According to rev-vdW-DF2, TiCl4 adsorbed on Al-terminated Al3Ti(110) precovered with 3.6 CH3CH(CH2)CH3 per nm² (1.4 nm² cell) has a longest intra-adsorbate Ti-Cl bond length of 2.22 Å.